GeS, sheet; PBE0@PBE; IP 5.90 eV
WSSe, 2D sheet; DFT (PBE) (remark: doubtful); IP 5.81 eV
cuprous bromide (CuBr), 2D sheet; vdW-DF; IP 5.64 eV
ordered AlSe₀.₅S₀.₅, 2D sheet; DFT (PBE); IP 5.97 eV
GeBi₂Te₄, 2D sheet, +2% uniaxial strain along a shortest lattice vector; DFT (PBEsol) (remark: doubtful); IP 4.67 eV
ordered GaTe₀.₅Se₀.₅, 2D sheet; DFT (PBEsol) (remark: doubtful); IP 5.43 eV
MoS2, sheet; PBE0@PBE; IP 6.44 eV
cadmium(II) iodide (CdI₂), 2D sheet, +4% biaxial strain in its plane; DFT (PBE); IP 6.63 eV
WTe2, sheet; DFT (PBE); IP 4.70 eV
ordered Sn₀.₅Ge₀.₅O, 2D sheet, +2.4% uniaxial strain along a shortest lattice vector, other dimensions held; HSEsol; IP 6.12 eV
PtPdSe2S2, sheet; DFT (PBEsol); IP 5.50 eV
stannous oxide (SnO), 2D sheet, +1% uniaxial strain along a shortest lattice vector, other dimensions held; r2SCAN meta-GGA; IP 5.75 eV
germanium monotelluride (GeTe), 2D sheet; HSE06@PBE; IP 4.01 eV
BiAsSe₂Te, 2D sheet; HSE06 hybrid DFT (remark: doubtful); IP 6.07 eV
ordered GeTe₀.₅Se₀.₅, 2D sheet, +2% uniaxial strain along a shortest lattice vector; DFT (PBE); IP 4.52 eV
GePH₆F, 2D sheet; TPSS (remark: doubtful); IP 7.10 eV
ordered WS₀.₅Se₁.₅, 2D sheet; HSE06@PBE (remark: doubtful); IP 5.22 eV
tin(IV) sulfide (SnS₂), 2D sheet; DFT (PBEsol); IP 6.73 eV
ordered InSe₀.₅S₀.₅, 2D sheet; r2SCAN meta-GGA (remark: doubtful); IP 6.33 eV
yttrium(III) chloride (YCl₃), 2D sheet; DFT (PBE); IP 8.38 eV
ordered W₀.₅Mo₀.₅Te₂, 2D sheet; HSE06@PBE; IP 4.88 eV
indium oxychloride (InOCl), 2D sheet, -1.2% biaxial strain in its plane; optB88-vdW; IP 7.82 eV
ordered WSe₁.₅Te₀.₅, 2D sheet, -2% biaxial strain in its plane; LDA+SOC (remark: doubtful); IP 5.17 eV
zirconium(IV) sulfide (ZrS₂), 2D sheet, +1.5% uniaxial strain along a shortest lattice vector; SCAN; IP 6.82 eV